Within GGA-PBEsol, ordered Ga₀.₁₂₅Al₀.₈₇₅As [Pmm2] is found to have a mean atomic volume of 22.9 Å³/atom.
Within r²SCAN, CuAu-ordered In₀.₅Ga₀.₅Sb is found to have a second-order elastic constant C44 of 34.55 GPa, a Poisson's ratio from the Hill-averaged bulk and shear moduli of 0.261, a Vickers hardness (empirical model) of 4.067 GPa, a longitudinal sound speed in the polycrystalline material of 3.873 km/s, an aggregate shear-wave velocity V_S of 2.202 km/s and a Debye temperature from elastic constants of 229.6 K.
Al2 Se3 [Pna2₁] (+0.8% uniaxial strain parallel to [100]) was studied in GGA-PBEsol, where its hole eff. mass (directional harmonic avg.) equals 0.311 m_0, its energy difference ΔE with respect to the unstrained lattice equals 0.374 meV/atom and its σ (uniaxial, tension positive) equals 0.746 GPa.
Ag1 F1 Pb1 Se1 [P4/nmm] (ε_biax = -2% in the (001) plane) was studied in r²SCAN+rVV10, where its electron effective mass equals 0.64 m_0.
Within optB88-vdW, AgKIn2O2 [Cm] (remark: doubtful: it relaxed to a cell whose proportions differ from the given one's by over 8%) is found to have a N(E) within ~0.2 eV of E_F of 0.204 states/eV per atom.
Within r²SCAN, As1 Mg1 P1 Si1 [C2] (ordered C2 structure) is found to have an electron effective mass of 0.35 m_0.
Within GGA-PBEsol, Co1 Cu1 Ti1 Zn1 [F4̄3m] is found to have a N(E) within ~0.2 eV of E_F of 0.878 states/eV per atom, an average v_F of 2.898 10⁵ m/s, a spin polarisation of the electronic states near the Fermi level of -0.11 %, a VRH shear modulus G of 49.67 GPa, a Young's modulus (Voigt–Reuss–Hill average) of 135.7 GPa and a second-order elastic constant C11 of 195.7 GPa.
Cu3 Fe4 O12 Y1 [Im3̄] (FM configuration) was studied in GGA-PBEsol, where its N(E) within ~0.4 eV of E_F equals 0.652 states/eV per atom, its spin polarisation of the electronic states near the Fermi level equals -26.84 % and its largest local spin magnetic moment μ_spin equals 1.555 μB.